Task: estimate the hybrid DFT (HSE06) result for C13H7ClF3NO2S [P-1].
Answer: computed minimum direct band gap 3.02 eV and computed band gap including spin-orbit coupling 2.95 eV